Calculated properties

1. single-layer PtSe₂ stacked on polar single-layer CuBiP₂Se₆, √3×√3 on 1×1 cells, rotated by 30°, the polar layer strained to fit, the polar layer's dipole towards PtSe2, which lies on its side with the Cu: optB86b-vdW (remark: not checked against measurements) conduction band minimum of PtSe₂ relative to the vacuum level below the polar layer -4.627 eV